Formula, Symmetry, Theory, Plasma frequency [eV], √⟨v_F²⟩ [×10⁵ m/s], Electrical resistivity times electron MFP [×10⁻¹⁶ Ω m²], Plasma frequency along the direction where it is lowest [eV], Largest principal plasma frequency [eV], Resistivity × MFP along the best axis [×10⁻¹⁶ Ω m²]
K3LiU2Te6, C2/m, r2SCAN+rVV10, 0.38, 1.09, 406, 0.05, 0.50, 241
tetragonal Mn2Al3, No. 139, r²SCAN, 3.96, 4.96, 16.9, 2.52, 4.50, 13.4
monoclinic PbCr3S5, No. 12, r²SCAN, 2.03, 3.47, 59.7, 0.54, 3.34, 27.2
orthorhombic EuCrH5, No. 62, r²SCAN, 1.03, 2.30, 134, 0.72, 1.20, 97.2
trigonal YPt2ZnGa2, No. 164, r²SCAN, 5.90, 7.84, 11.7, 4.51, 6.49, 10.2
tetragonal Ba2AgZn3Ga4, No. 115, r²SCAN, 4.69, 6.14, 14.7, 3.91, 5.03, 12.4
orthorhombic Th2RuB10, No. 55, r²SCAN, 3.20, 4.56, 23.3, 2.77, 3.83, 16.9
Ag3Zn8, C2/m, r²SCAN, 7.62, 12.5, 11.5, 6.56, 8.15, 10.4
La2Ir3PdSn4, P-4m2, r²SCAN, 3.77, 4.47, 16.3, 2.15, 4.36, 12.5
monoclinic Ag2RuO4, No. 12, r²SCAN, 1.50, 2.07, 51.0, 1.15, 1.72, 42.5
Sr3Au4Al2, C2/m, r²SCAN, 3.30, 4.25, 22.2, 2.55, 4.07, 15.1
tetragonal Ti3MnIr4, No. 123, r²SCAN, 3.93, 3.58, 12.2, 2.96, 4.34, 10.1